DFT results

ordered MnClBr0.5I0.5 [R3m], uniaxial ε_[0001] = +1%, ε_⊥ = 0 | r2SCAN+rVV10 | average nearest-neighbour interatomic distance 2.641 Å | shortest I–X distance (X in the first shell) 2.853 Å | longest center-to-vertex distance in the I coordination polyhedron 2.853 Å
NbW3Mo [Fmm2], uniaxial ε_[010] = +3%, ε_⊥ = 0 | r²SCAN | average nearest-neighbour interatomic distance 2.743 Å | shortest Mo–X distance (X in the first shell) 2.723 Å | longest center-to-vertex distance in the Mo coordination polyhedron 2.815 Å
La3ScBiSb3 [Amm2], on the lattice of La3YBiSb3 | r²SCAN | average nearest-neighbour interatomic distance 3.186 Å | mean Sc-site bond distance (CN = 6) 3.139 Å
Li2BaNb2O7 [I4/mmm], with the lattice vectors of Li2SrNb2O7 | r²SCAN | average nearest-neighbour interatomic distance 2.032 Å | mean Ba-site bond distance (CN = 12) 2.818 Å
ordered In0.5Ga0.5P [P3m1], (0001) plane strained biaxially by -4.5%, remaining dimensions unchanged | r²SCAN | average nearest-neighbour interatomic distance 2.361 Å | shortest Ga–X distance (X in the first shell) 2.310 Å | longest center-to-vertex distance in the Ga coordination polyhedron 2.338 Å
Ba4Au2BiP [Pmmm], [001], [010] shear strain component = +3.38% | HSE | average nearest-neighbour interatomic distance 3.424 Å | shortest Au–X distance (X in the first shell) 3.384 Å | longest center-to-vertex distance in the Au coordination polyhedron 4.075 Å
Cd2Pb [Fm-3m], on the lattice of Mg2Pb | r²SCAN | average nearest-neighbour interatomic distance 2.955 Å | mean Cd-site bond distance (CN = 4) 2.955 Å
Sr2CaMgCu4Sb4 [C2/m], (001) plane strained biaxially by +1%, remaining dimensions unchanged | r²SCAN | average nearest-neighbour interatomic distance 2.797 Å | shortest Mg–X distance (X in the first shell) 3.089 Å | longest center-to-vertex distance in the Mg coordination polyhedron 3.239 Å
CaS2O5 [C2/c], on the lattice of CaSe2O5 | GGA-PBEsol | average nearest-neighbour interatomic distance 1.631 Å | mean S-site bond distance (CN = 3) 1.580 Å
MgHf3N4 [I4/mmm], +2.25% uniaxial strain along [001], other dimensions held | r²SCAN | average nearest-neighbour interatomic distance 2.232 Å | shortest Mg–X distance (X in the first shell) 2.232 Å | longest center-to-vertex distance in the Mg coordination polyhedron 2.280 Å
Rh3Co5 [I-4m2], with the lattice vectors of Rh3Ir5 | GGA-PBEsol | average nearest-neighbour interatomic distance 2.655 Å | mean Co-site bond distance (CN = 12) 2.690 Å
Cd4ZnGaN2 [P-6m2], with the lattice vectors of Co4ZnGaN2 | r²SCAN | average nearest-neighbour interatomic distance 2.135 Å | mean Cd-site bond distance (CN = 3) 2.060 Å
zinc telluride [F-43m], [110], [001] shear strain component = +3.38% | HSE | average nearest-neighbour interatomic distance 2.646 Å | shortest Te–X distance (X in the first shell) 2.646 Å | longest center-to-vertex distance in the Te coordination polyhedron 2.677 Å
Pb3SnSeTe2S [Pmm2], +1.6% biaxial strain in the (001) plane, other dimensions held | HSE | average nearest-neighbour interatomic distance 3.043 Å | shortest Se–X distance (X in the first shell) 2.930 Å | longest center-to-vertex distance in the Se coordination polyhedron 3.231 Å
VCr2 [P21/m], with the lattice vectors of VMo2 | r²SCAN | average nearest-neighbour interatomic distance 2.550 Å | mean Cr-site bond distance (CN = 14) 2.842 Å
La2NiCu [Amm2], +2.25% shear strain between [100] and [001] | r²SCAN | average nearest-neighbour interatomic distance 2.794 Å | shortest Ni–X distance (X in the first shell) 2.657 Å | longest center-to-vertex distance in the Ni coordination polyhedron 3.411 Å
Sc2CdGeO5 [P3m1], with the lattice vectors of Sc2ZnGeO5 | r2SCAN+rVV10 | average nearest-neighbour interatomic distance 2.167 Å | mean Cd-site bond distance (CN = 6) 2.320 Å
RaNiCl6 [R-3m], with the lattice vectors of RaPdCl6 | r²SCAN | average nearest-neighbour interatomic distance 2.376 Å | mean Ni-site bond distance (CN = 6) 2.242 Å
SrGaSiH [P3m1], -1.2% (10-10) biaxial strain | HSE (remark: doubtful: two programs disagree under PBEsol) | average nearest-neighbour interatomic distance 2.097 Å | shortest Ga–X distance (X in the first shell) 1.748 Å | longest center-to-vertex distance in the Ga coordination polyhedron 1.748 Å
InGa6As5Bi2 [Imm2], (001) plane strained biaxially by +2.25%, remaining dimensions unchanged | r²SCAN | average nearest-neighbour interatomic distance 2.579 Å | shortest As–X distance (X in the first shell) 2.528 Å | longest center-to-vertex distance in the As coordination polyhedron 2.661 Å
LaPdCuLi [R3m], [11-20], [1-100] shear strain component = +1.2% | r²SCAN | average nearest-neighbour interatomic distance 2.663 Å | shortest Li–X distance (X in the first shell) 2.554 Å | longest center-to-vertex distance in the Li coordination polyhedron 2.580 Å
Sc3InO [Pm-3m], uniaxial ε_[111] = +1.5%, ε_⊥ = 0 | r²SCAN | average nearest-neighbour interatomic distance 2.415 Å | shortest O–X distance (X in the first shell) 2.233 Å | longest center-to-vertex distance in the O coordination polyhedron 2.233 Å
Sc8Si [I4/mmm], with the lattice vectors of Hf8Si | r²SCAN | average nearest-neighbour interatomic distance 3.000 Å | mean Sc-site bond distance (CN = 12) 3.103 Å
Co5PtCu [I4mm], [110], [001] shear strain component = +0.75% | GGA-PBEsol | average nearest-neighbour interatomic distance 2.446 Å | shortest Pt–X distance (X in the first shell) 2.577 Å | longest center-to-vertex distance in the Pt coordination polyhedron 2.659 Å